DFT results

1. CH3Cl adsorbed on Al-terminated Al3Ti(110): rev-vdW-DF2 shortest interfacial Cl–Al bond, adsorbate Cl to surface Al 2.81 Å, r_max(C–H), adsorbate-internal bonds 1.10 Å, C–Cl bond length in the adsorbate 1.81 Å
2. SiCl4 on non-crystalline Al2O3 with 7.2 F per nm², molecularly adsorbed at 0.90 per nm²: r2SCAN+rVV10 (remark: one small patch, and a learned potential made the glass; the surface is metastable, as it has a lower form) closest bonding distance of adsorbate Cl to surface Al 2.72 Å, maximum adsorption-induced Si–Cl bond length change 0.046 Å
3. GaCl3 adsorbed on a bare NiAl(110) slab, molecularly adsorbed at 1.08 per nm²: r2SCAN+rVV10 (remark: at best metastable, as a reacted form is lower in r2SCAN+rVV10) closest bonding distance of adsorbate Cl to surface Al 2.36 Å, closest bonding distance of adsorbate Ga to surface Ni 2.27 Å, maximum adsorption-induced Ga–Cl bond length change 0.295 Å
4. Cl2 adsorbed on the bare (111) facet of Al, coverage 0.91 per nm², reacted: split into 2 × Cl (on Al), 1 Cl-Cl bond opened: rev-vdW-DF2 closest bonding distance of adsorbate Cl to surface Al 2.19 Å